First-principles data

Au2ZrCl6 (C2/m), (001) surface | r²SCAN+rVV10 | E_vac − E_VBM: 6.25 eV
triclinic RhSbF8 (P-1, triclinic), (001) facet | r²SCAN+rVV10 | E_vac − E_VBM: 9.04 eV